Computed values

According to DFT-r2SCAN, RbCdInBr6 (P312) has a theoretical band gap of 3.23 eV. At the DFT-r2SCAN level, TiSbTe (Immm) shows a lattice constant a of 3.767 Å, a lattice constant b of 5.693 Å, a lattice constant c of 13.07 Å, a density of 7.045 g/cm³, a mean distance to the nearest neighbour of 2.824 Å and a mean distance from Te to its 4 nearest neighbours of 2.941 Å. At the DFT-r2SCAN level, the HgZn4S3Se2 (100) surface (Imm2) (3.9 Å film) shows an electron affinity of 3.64 eV. According to PET-OMAD-S (machine-learned potential), TaTi5In2 (I4/mmm) has a formation energy of -0.15 eV/atom. At the DFT-PBEsol level, the KNaRu2O6 (001) surface (C2/c) (6.8 Å film) (remark: not the ground state) shows an electron affinity of 4.00 eV. At the DFT-r2SCAN level, Pb substituting for In (12-fold site) in YbCoIn5 (P4/mmm) (1 in 20) shows a lattice constant a of 4.542 Å, a lattice constant c of 7.495 Å, a mean distance from the doped site to its 12 nearest neighbours of 3.253 Å and a change in volume per atom of 0.849 %. According to DFT-HSE06, the WMo4Ge10 (010) surface (Fmmm) (8.2 Å film) (remark: doubtful: it includes the strain energy of another functional's geometry) has a surface energy of 1.75 J/m2. According to DFT-r2SCAN, LaB8 (P6/mmm) has a density of states within about 0.4 eV of the Fermi level of 0.364 states/eV per atom. At the r2SCAN+SOC level, Zr3Ru3Ge2Si (P-62m) shows a formation energy of -0.94 eV/atom. According to DFT-r2SCAN, Cu substituting for Fe in FeB2O4 (C2/c) (1 in 4) (remark: not the ground state) has a net spin moment of the cell of 13 μB and a largest spin moment on one atom of 3.725 μB. According to rev-vdW-DF2, Ag4Sn (I4/m) has a density of states within about 0.2 eV of the Fermi level of 0.274 states/eV per atom. At the DFT-PBEsol level, Co2NiPt3Cu8 (C2) shows a density of 12.47 g/cm³, a mean distance to the nearest neighbour of 2.501 Å, a lattice constant a of 4.450 Å, a lattice constant b of 17.96 Å, a lattice constant c of 4.449 Å and a β of the conventional cell of 108.0 °.